First-principles data

crystal	case	method	remark	result
Si0.5Ge0.5(100)-(2×1), with one F on each dimer atom	etch step F2(g) → F (on a further Si) + F (on its neighbour Ge and a further Si), with the surface's Ge-Si parted (the first reaction of F2 near the Ge-Ge back bond of (*Ge)GeF3; once the site has reacted with 2 F2), 1.22 nm² cell	RPBE//r²SCAN+rVV10	r2SCAN+rVV10 missed its lab check on barriers; another bond may react more easily; one random arrangement of the alloy; the saddle may be that of another motion	energy barrier from the adsorbed state -0.04 eV; energy of the TS referenced to the separated reactants 0.28 eV; energy barrier for the back reaction 5.16 eV; largest cumulative energy rise between any state and a later one on the reaction pathway 0.32 eV
2×1-reconstructed Si(100) with both atoms of each dimer terminated by one H apiece	reaction Si-H* + Ge2H6 → Si-GeH3* + GeH4, 1.18 nm² cell	rev-vdW-DF2//r²SCAN+rVV10	r2SCAN+rVV10 missed its lab check on barriers	reaction barrier from the adsorbed state 2.19 eV; transition-state energy referenced to the reactants at infinite separation 1.84 eV
amorphous SiO2 with 4.1 OH per nm²	reaction O-H* + BuCHCH2 → O-(BuCHCH2·H)* (BuCHCH2 = 1-hexene), 1.45 nm² cell	ωB97M-V//r²SCAN+rVV10	r2SCAN+rVV10 missed its lab check on barriers; a higher saddle may lie on the way; an unconfirmed saddle; one patch of a glass that a learned potential made; the slab has a lower form	reaction barrier from the adsorbed state 1.81 eV; transition-state energy referenced to the reactants at infinite separation 0.96 eV